DFT results

Within RPBE//rev-vdW-DF2, the reaction Ru(C2H5)Cp(CO)2* → RuCp(CO)2* + C2H5* on Ru(0001) precovered with 1.9 (Cp) per nm² (lateral cell area: 1.59 nm²) is found to have a saddle-point energy with respect to the gaseous reactant of 1.15 eV and a transition-state destabilization relative to the clean surface, both energies referenced to the gas (positive = less stable) of 0.84 eV.

the reaction Mo(N(CH3)2)4* → Mo(N(CH3)2)3* + N(CH3)2* on Mo(110) precovered with 9.1 NH per nm² (lateral cell area: 1.75 nm²) was studied in rev-vdW-DF2 (remark: this method missed its lab check on clean surfaces' barriers; the barrier may be too high, as the path starts above the reactants' lowest state; the layer rearranges into a higher form than its reference, and a lower one may exist), where its saddle-point energy with respect to the gaseous reactant equals -0.62 eV and its transition-state destabilization relative to the clean surface, both energies referenced to the gas (positive = less stable) equals 3.34 eV.